Calculated properties

Compound  Symmetry  Case  Functional  Result
zinc-blende AlP  F-43m  +2% uniaxial strain along [111]  PBEsol  volume 21 Å³ per atom
LiF  -  +2% biaxial strain in the (111) plane, other dimensions held  PET-MAD-S 1.6 (machine-learned potential)  energy relative to the unstrained cell 3.495 meV/atom; mean in-plane stress, positive in tension 3.332 GPa